Calculated properties

GeSi$_{3}$ (#115), I incorporated on the Ge sublattice (IGe), an ordered alloy by r2SCAN -> no. of unpaired e⁻ (charge +2) 1, no. of unpaired e⁻ (charge +1) 0.0, no. of unpaired e⁻ (charge 0) 1, m$_{loc}$(I), q = +2, PAW-sphere projection 0.01 μ_B, m$_{loc}$(I), q = 0, PAW-sphere projection 0.04 μ_B
alpha-Si3N4 (P31c), interstitial Ta by r2SCAN (remark: the spin is unsure; a lower state may be missing) -> no. of unpaired e⁻ (charge -3) 0.0, m$_{loc}$(Ta), q = +4, PAW-sphere projection 0.76 μ_B, m$_{loc}$(Ta), q = +3, PAW-sphere projection 1.40 μ_B, m$_{loc}$(Ta), q = +2, PAW-sphere projection 0.66 μ_B, m$_{loc}$(Ta), q = -2, PAW-sphere projection 0.59 μ_B